Formula	Space group	System	Theory	Remark	γ_surf [J/m^2]
RhIr3(0001) slab	P63/mmc, no. 194	t_film = 4.4 Å	WC	doubtful: it includes the strain energy of another functional's geometry	2.51
NbTi8(001) slab	I4/mmm, no. 139	t_film = 8.0 Å	r²SCAN	-	1.81
ordered Sr0.5Ca0.5AuGa(11-20) slab	P-3m1, no. 164	t_film = 4.6 Å	HISS	doubtful: it includes the strain energy of another functional's geometry	0.85
hexagonal BaBr2	P-62m	(10-10) surface, 21.9 Å film	r²SCAN	-	0.25
Ca2RaAs2(11-20) slab	P-3m1, no. 164	t_film = 12.2 Å	r²SCAN	-	0.73
Cu2BaSi(11-20) slab	P63/mmc, no. 194	t_film = 10.3 Å	HSE12s	doubtful: it includes the strain energy of another functional's geometry	0.78
Pt8Mo(110) slab	I4/mmm, no. 139	t_film = 11.8 Å	SCAN+rVV10	doubtful: it includes the strain energy of another functional's geometry	2.15
PuOs2Si2	I4/mmm	(100) surface, 8.2 Å film	PBEsol	-	2.51
ScYCS(11-20) slab	P63mc, no. 186	t_film = 7.1 Å	PET-OMat-S (machine-learned potential)	-	1.35
NbIr8	I4/mmm	(100) surface, 8.2 Å film	r²SCAN	-	3.18
VHf2N3(10-10) slab	P-3m1, no. 164	t_film = 8.1 Å	r²SCAN	doubtful	2.52
TlNa4I5(100) slab	Immm, no. 71	t_film = 9.1 Å	PBEsol	-	0.20